DFT results

Within DFT-HSE06, Ba4Pt3Si16P4 [P-43n] is found to have a theoretical least direct gap of 0.57 eV.

vanadium dioxyfluoride [Cc] was studied in DFT-r2SCAN, where its largest coupling of a shear thickness vibration equals 92.9 %.

the bismuth telluroiodide (210) surface [F-43m] was studied in r²SCAN+rVV10, where its surface energy equals 0.25 J/m².

nickel(III) oxide [R-3] was studied in r²SCAN+U, where its shear modulus equals 107 GPa and its Young's modulus equals 275 GPa.

Within Boltzmann equation in PET-OMat, on a structure that the potential relaxed and DFT didn't, Ba3Ca2Co2N4 [Pccn] (temperature: 300) is found to have a mean lattice thermal conductivity at 300 K by the Boltzmann equation in a learned potential of 1.08 W/(m K), a lattice thermal conductivity in its best direction at 300 K by the Boltzmann equation in a learned potential of 1.28 W/(m K), a lattice thermal conductivity in its worst direction at 300 K by the Boltzmann equation in a learned potential of 0.97 W/(m K), a ratio of the best direction's lattice thermal conductivity to the worst's at 300 K by the Boltzmann equation in a learned potential of 1.31, a mean lattice thermal conductivity with one isotope of each element at 300 K by the Boltzmann equation in a learned potential of 1.08 W/(m K) and a mean width of the phonons, as a share of their frequency, at 300 K by the Boltzmann equation in a learned potential of 4.34 %.

Within DFT-HSE06, Li2HgSiTe4 [I-42m] is found to have a theoretical least direct gap of 1.62 eV.

Within r²SCAN+U, GeW18O38 [P3] is found to have a theoretical least direct gap of 1.39 eV and a theoretical band gap with spin-orbit coupling of 1.29 eV.

VMn2Co3Ge2Si [Amm2] was studied in DFT-r2SCAN, where its largest atomic moment equals 3.52 μB, its magnetisation equals 1.26 T, its size of the spin polarisation at Fermi level equals 6 % and its lead of parallel spins over the best other order equals 90 meV per magnetic atom.